Simulation summary

1. CsHgPaCl$_6$ [P$\bar{3}$1c]: r2SCAN+rVV10 field gradient Vzz (Cs) -1.55 ×10²¹ V/m², field gradient's asymmetry (Cs) 0.00, quadrupole coupling size (Cs) 0.128 MHz, highest NQR line (Cs) 0.027 MHz, field gradient Vzz (Pa) 2.51 ×10²¹ V/m², field gradient's asymmetry (Pa) 0.00
2. KGdTe2 [R-3m]: r2SCAN+rVV10 bulk modulus 31 GPa
3. La$_6$GaTe$_5$ [C2/m]: r2SCAN+rVV10 states at the Fermi level 0.50 per eV per atom
4. YZnSi [I41md]: DFT-r2SCAN mean Bader basin volume (Y) 16.2 Å³, mean Bader basin volume (Zn) 18.9 Å³, mean Bader basin volume (Si) 23.7 Å³
5. Ca6SbO8 [Fm-3m]: DFT-r2SCAN states at Fermi level with spin-orbit coupling 0.16 per eV per atom
6. BaAgZn$_2$ [Pmmn]: DFT-r2SCAN unscreened plasma energy of free electrons 4.55 eV, least unscreened plasma energy over polarisations 2.34 eV, lowest plasmon 8.07 eV, plasmonic quality −ε1/ε2 at 633 nm 0.64, sunlight absorbed by an opaque piece 35 %, daylight through a 10 nm film 39 %
7. GaCr(BO$_3$)$_2$ [R$\bar{3}$]: r2SCAN+U shifted to the HSE06 gap refractive index at 589 nm (across c) 1.93, refractive index at 589 nm (along c) 1.85
8. ScMnRu2C [P4/mmm]: DFT-r2SCAN bulk modulus 206 GPa
9. HgAl$_2$Se$_3$ [C2/m]: r2SCAN+rVV10 calculated band gap 1.6 eV
10. ordered Rb$_{0.5}$K$_{0.5}$PbF$_3$ [Amm2]: DFT-r2SCAN quadrupole coupling size (K) 3.36 MHz, highest NQR line (K) 1.68 MHz, field gradient Vzz (Pb) -16.4 ×10²¹ V/m², field gradient's asymmetry (Pb) 0.01
11. Cu$_3$Al$_4$PaO$_{12}$ [Im$\bar{3}$]: DFT-r2SCAN nearest neighbours (Al–O) 1.89 Å, nearest neighbours (Cu–O) 1.94 Å, nearest neighbours (Pa–O) 2.46 Å
12. C16H8F4N2S2 [P21/c]: r2SCAN+rVV10 distance to the next valence band 0.00 eV